Simulation summary

GeBi2Sb2Te7 in No. 156, biaxially strained by +3% in the (0001) plane / rev-vdW-DF2 / strain energy 11.34 meV atom⁻¹ / mean biaxial stress (tension positive) 1.826 GPa
Te in No. 221, uniaxially strained by -3% along [110] / PBEsol (remark: doubtful) / strain energy 1.235 meV atom⁻¹
hexagonal diamond Si, -2.25% (0001) biaxial strain, out-of-plane dimension fixed / SCC-DFTB (tight binding) / strain energy 16.40 meV atom⁻¹ / mean biaxial stress (tension positive) -5.990 GPa
In3GaAs2Sb2 in R3m, -0.5% uniaxial strain along [11-20] / vdW-DF-cx / strain energy 0.106 meV atom⁻¹ / applied uniaxial stress (σ > 0 for tension) -0.268 GPa
AuCu2AsSe3S in No. 8, uniaxially strained by -3% along [001] / PET-OMAD-S (machine-learned potential) / strain energy 1.647 meV atom⁻¹ / applied uniaxial stress (σ > 0 for tension) -0.801 GPa
In2GaAlO6 in P-6m2, -1.5% biaxial strain in the (0001) plane / MACE-MPA-0 (machine-learned potential) / strain energy 5.031 meV atom⁻¹ / mean biaxial stress (tension positive) -4.762 GPa
ordered Mg0.4Cd0.2Zn0.4Te in No. 44, +1.5% (010) biaxial strain, out-of-plane dimension fixed / PET-MAD-S 1.6+D3(BJ) (machine-learned potential) / strain energy 4.137 meV atom⁻¹ / mean biaxial stress (tension positive) 1.378 GPa
CuAlTi2O6 in No. 146, biaxially strained by +2.4% in the (0001) plane / PBEsol / strain energy 14.86 meV atom⁻¹ / mean biaxial stress (tension positive) 10.00 GPa